DFT (PBE) predicts that the (111) facet of L12 PdNi3 (space group No. 221) (4.2 Å thick) has a work function of 5.04 eV.
DFT (PBE) gives the (11-20) facet of Hf4N3 (space group No. 160) (6.4 Å thick) a work function of 3.56 eV.